Simulation summary

Calculations on Li₃Bi (P6₃/mmc) with HSE06@PBE yield a computed minimum direct energy gap of 1.451 eV.
With PBEsol0, we obtain for TaVO₅ (Cm) a computed minimum direct energy gap of 3.921 eV.
Calculations on Cu₃TaSe₂S₂ (Cmm2) with HSE yield a computed minimum direct energy gap of 3.166 eV.
With r²SCAN, we obtain for HfTi₃O₈ (P4̄m2) a computed minimum direct energy gap of 2.804 eV.